r2SCAN gives Zn4SeS3 (space group P-43m, #215) a Frohlich parameter (hole) of 0.99 and a Fröhlich α for electrons of 0.50.

r2SCAN predicts that In2AsP (space group I-42d) has a Frohlich parameter (hole) of 0.25 and a Fröhlich α for electrons of 0.079.

r2SCAN predicts that Ag2SnGeS4 (space group Pmn21, #31) has a Frohlich parameter (hole) of 1.1 and a Fröhlich α for electrons of 1.1.

r2SCAN gives Zr2O(PO4)2 (space group Cmce, #64) a Frohlich parameter (hole) of 5.9 and a Fröhlich α for electrons of 4.7.

r2SCAN gives RbNa2SmI6 (space group R3, #146) a Frohlich parameter (hole) of 6.5 and a Fröhlich α for electrons of 10.

r2SCAN gives chalcopyrite AgInS2 (space group I-42d, #122) a Frohlich parameter (hole) of 0.76 and a Fröhlich α for electrons of 0.36.

r2SCAN gives HfGeTe4 (space group Cmc21, #36) a Frohlich parameter (hole) of 0.28 and a Fröhlich α for electrons of 0.25.

r2SCAN gives MgZnO2 (space group Pna21, #33) a Frohlich parameter (hole) of 3.4 and a Fröhlich α for electrons of 1.1.